Simulation summary

DFT-LDA gives tetragonal (P42/nmc) ZrO2 co-doped with Al on 12.5% and Ge on 6.25% of the cation sites, with compensating vacancies on 3.12% of the O sites (zero external stress, random alloy modelled by one Zr26Al4Ge2O62 SQS) (remark: not checked against measurements; the tetragonal cell is distorted, and is tetragonal only on average) a computed energy gap (counting any defect levels) of 3.67 eV.

r2SCAN+rVV10 gives the 180° domain wall on (100) in polar orthorhombic (Pca21) ZrO2 (with the tetragonal pattern reversed and the polar layers in register, strained across the polar axis by -3% along a and 0% along b) (remark: not checked against measurements) a computed energy gap (of a single domain, on the supercell's k-mesh) of 4.42 eV, a computed energy gap (with the walls, on the supercell's k-mesh) of 4.19 eV, a valence-band edge shift with respect to the single domain of 0.12 eV and a ΔEc relative to a single domain of -0.12 eV.

DD-PBE0 on r2SCAN+rVV10 geometries gives Ruddlesden-Popper Sr3Ti2O7 with 2 Al for Ti and 1 O vacancy in 2 formula units (lowest arrangement found, stress-free, space group Cmmm) (remark: not checked against measurements) a computed energy gap of 4.71 eV.

DFT (PBEsol) predicts that antipolar Pbca-Hf0.5Zr0.5O2 with 6.25% of the host cations replaced by lutetium and 1.56% of the oxygen sites left vacant to compensate (zero external stress, random alloy modelled by one Hf15Zr15Lu2O63 SQS) (remark: not checked against measurements) has a computed energy gap (counting any defect levels) of 3.49 eV.

r2SCAN+rVV10 gives Hf0.5Zr0.5O2 (polar orthorhombic, Pca2_1) co-doped with Al on 3.12% and Sc on 3.12% of cation sites, with charge-compensating vacancies on 1.56% of the O sublattice (zero external stress, random alloy modelled by one Hf15Zr15AlScO63 SQS) (remark: not checked against measurements) a computed energy gap (counting any defect levels) of 4.15 eV.

HSE06 on r2SCAN+rVV10 geometries predicts that perovskite SrTiO3 with 2 interstitial H and 1 Sr vacancy in 4 formula units (lowest arrangement found, stress-free, space group Cm) (remark: not checked against measurements) has a computed energy gap of 3.70 eV.

r2SCAN+rVV10 gives tetragonal (P42/nmc) ZrO2 co-doped with Y on 12.5% and Ce on 6.25% of the cation sites, with compensating vacancies on 3.12% of the O sites (zero external stress, random alloy modelled by one Zr26Y4Ce2O62 SQS) (remark: not checked against measurements) a computed energy gap (counting any defect levels) of 2.36 eV.

HSE06 on r2SCAN+rVV10 geometries predicts that layered hexagonal (held flat) ZnO with Mg on 33.3% of the cation sites (clamped to the wurtzite phase's (0001) plane at +3% biaxial strain, one quasi-random Zn32Mg16O48 cell) (remark: this method missed its lab check) has a computed energy gap (counting any defect levels) of 3.50 eV.